First-principles data

We ran r²SCAN on an In atom (bonded to 6 O at 2.12 to 2.27 Å) in a-InGaZnO (In:Ga:Zn = 1:4:1) (quenched, defect-free, sample ID 7) (remark: such values missed their lab check, which had only other elements; a learned potential made the glass) and found that its ¹¹⁵In nuclear quadrupole coupling constant (C_Q) is 117 MHz and its asymmetry parameter of the nuclear quadrupole interaction is 0.62. When monoclinic Al:ZrO₂ (space group P21/c) with 6.25% Al on the cation sublattice, 1.56% compensating vacancies on the O sublattice and sequential dopant filling of adjacent cation layers perpendicular to the polar phase's c axis (no applied stress or strain, modeled with a Zr₃₀Al₂O₆₃ cell) is calculated with r2SCAN+rVV10, the monoclinic angle is 99.5 ° and the cell volume normalized per cation site is 34.83 Å^3. When initially bare GaAs(110), after adsorbing 3.0 Br per nm² (1.35 nm² cell) is calculated with r2SCAN+rVV10 (remark: a rebuilt layer, which a real surface needn't reach; from a provisional projection), the initial mean ICOHP of intact Ga–As backbonds, surface Ga later bonded to 1 added Br is -5.17 eV and the final-state average ICOHP of the unbroken back bonds to As of surface Ga atoms having 1 added Br neighbors is -5.14 eV. We ran r²SCAN on vacancy-mediated silicon diffusion in B₂Ta in P6/mmm (replacing tantalum, with a tantalum-site vacancy as its partner) and found that its q_Bader(Si) at the transition state is 1.04 e, its magnetic moment of Si at the transition state is 0 Bohr magnetons, its saddle-point relaxation volume is 2.5 Å^3, its nearest silicon-boron distance at the transition state is 2.11 Å and its nearest silicon-tantalum distance at the transition state is 2.44 Å. When ZrO₂:(Sr,W) in the polar Pca2₁ phase, on 6.25% and 6.25% of cation sites respectively (zero stress, single Zr₂₈Sr₂W₂O₆₄ SQS, single domain, axis 1 ∥ long axis, axis 3 ∥ P (fluorite reference)) is calculated with GGA-PBEsol (remark: not checked against measurements), the elastic tensor component C44 is 73 GPa, the elastic tensor component C55 is 70 GPa and the elastic tensor component C66 is 104 GPa. When tmeda adsorbed on Co/Si-terminated CoSi2(110) (tmeda: tetramethylethylenediamine) is calculated with optB88-vdW//rev-vdW-DF2 (remark: the same calculation in rev-vdW-DF2 missed its lab check on binding energies), the harmonic ΔG_ads at 200 °C, 10 Pa is -0.03 eV, the harmonic ΔG_ads at 300 °C, 10 Pa is 0.27 eV and the harmonic ΔG_ads at 400 °C, 10 Pa is 0.58 eV. We ran r2SCAN+rVV10 on the etch step (*Si)(*SiH)2Si• + HBr(g) → (*Si)(*SiH)2SiBr + H(g) (the dangling bond taking Br from HBr) on Si(110), with one H on each top Si atom (1.25 nm² cell) (remark: its k-points omit Γ, so the gap may be too wide) and found that its highest occupied level of the slab relative to the vacuum level before reaction is -5.07 eV, its slab LUMO energy vs. vacuum before the reaction step is -3.87 eV, its highest occupied eigenvalue of the reacted slab, referenced to the vacuum level, with no gas-phase products present is -5.47 eV and its vacuum-aligned lowest unoccupied level of the product slab, free of gaseous products is -3.39 eV. When an O atom (bonded to 3 In and 1 Zn; 3.17 Å from the defect) at interstitial H (charge -1; as a hydroxyl; nearest metals Zn at 2.6 Å, In at 2.6 Å, Ga at 2.6 Å, Zn at 2.6 Å and Ga at 2.7 Å) in amorphous In-Ga-Zn oxide (In:Ga:Zn = 5:1:3) is calculated with LAK on r2SCAN geometries (remark: such values missed their lab check; a learned potential made the glass; it may ionize in a larger cell; metals trap two of the electrons, and in HSE06 such forms are almost never as stable as charge +1; includes a lasting rearrangement of the glass), the NQCC C_Q for ¹⁷O is 2.08 MHz. When R3m γ-InSe with 2% Sn_In (Sn concentration 3.4×10²⁰ cm⁻³) (bulk layered crystal, periodic array of neutral dopants, site beside 3 Se and 1 In (in its layer's upper half, along z), at the undoped r2SCAN+rVV10 lattice, site symmetry m, no spin-orbit coupling) is calculated with LAK on r2SCAN+rVV10 geometries (remark: not checked against measurements; another form is close in energy, and other methods may prefer it; one dopant per cell can't show mixed charge states), the no. of free carriers per dopant (host conduction or valence band) is 0.00. When magnesium at the nickel position (MgNi) in Al₃Ni₂ in P3̄m1 (chemical potentials bounded by the elemental phases or spontaneous vacancy formation, competing compounds not considered) is calculated with PBEsol on r2SCAN geometries (remark: not checked against measurements), the Mg impurity formation energy in the Ni-rich limit, referenced to bulk Mg is 2.69 eV and the Mg impurity formation energy in the Al-rich limit, referenced to bulk Mg is 1.13 eV. When the reaction OH* + N2H4 → NHNH2* + H2O (surface group's replacement) on hydroxylated Al₂O₃(0001) of the α phase, with 15.3 bridging OH groups per nm² (1.37 nm² supercell) is calculated with r2SCAN+rVV10 (remark: not checked against measurements; a higher saddle may lie on the way; the path ends above the lowest product, and the step's own rise may be far lower; the product isn't quite the equation's), the largest energy rise from any state to any later state along the reaction coordinate, including product desorption is 3.68 eV. We ran harmonic transition-state theory on optB88-vdW//rev-vdW-DF2 on the reaction AlI3* → AlI2* + I* on Al-terminated γ-TiAl(110) precovered with 3.7 CH3CH(CH3)O per nm² (surface cell area 1.37 nm²) (remark: the same calculation in rev-vdW-DF2 missed its lab check on clean surfaces' barriers; the surface itself rearranges; the layer rearranges into a higher form than its reference, and a lower one may exist; it may split as it lands; the saddle has no imaginary mode on a rigid slab; the search may have missed a lower arrangement of the layer; the barrier may be too low, as DFT didn't follow the whole path; an earlier saddle may be higher; may be too fast, as any rise to the separated fragments isn't counted) and found that its log10 k_fwd (s⁻¹) at 200 °C is 9.5, its log10 k_fwd (s⁻¹) at 300 °C is 10.0 and its log10 k_fwd (s⁻¹) at 400 °C is 10.4. We ran HSE06 on r2SCAN geometries on a Ga atom (bonded to 5 O at 1.81 to 2.08 Å) in non-crystalline Ga-Zn oxide of metal composition Ga:Zn = 2:1 (quenched, defect-free, sample ID 4) (remark: such values missed their lab check; a learned potential made the glass) and found that its C_Q(⁷¹Ga) is -20.3 MHz. When the splitting of surface-bound CH₃CH₂I into surface-bound C₂H₅ and I on the ruthenium (0001) surface already carrying 1.9 ethylcyclopentadienyl ligands per square nanometer (surface cell area 1.59 nm²) is calculated with harmonic transition-state theory on optB88-vdW//rev-vdW-DF2 (remark: the same calculation in rev-vdW-DF2 missed its lab check on clean surfaces' barriers; any barrier to entering the layer is left out; further bonds break past the saddle), the log10 γ (reaction probability per gas-phase collision with the surface, no blocking by the layer, 300 °C) is 0.0. When the band of the Si-O stretch of OH bonded to La and Si (mixed with the Si-O stretch of OH bonded to Si; one mode per cell) at the reacting site before the step La-O-H* + HfCl4 → La-O-HfCl3* + HCl (earlier: LaCp3 binds at O-H and loses Cp as CpH, then H2O replaces the grafted group's Cp with OH, releasing CpH (twice)) on OH-terminated α-cristobalite SiO₂(101) with 4.9 single Si-OH groups per nm² (cell area 1.6 nm²) is calculated with rev-vdW-DF2 (remark: not checked against measurements; other bonds also changed, which the equation doesn't show), the surface-normal component of the infrared intensity per cell is 7.7 km/mol. When the gas-phase ligand exchange Sc(Me-amd)Cp2 + AlCl3 → ScCp2Cl + Al(Me-amd)Cl2 (Me-amd: N,N'-dimethylacetamidinate) is calculated with r2SCAN-D4//ωB97X-D3(BJ) (remark: not checked against measurements), the ΔrH(298 K) is -86.7 kJ/mol.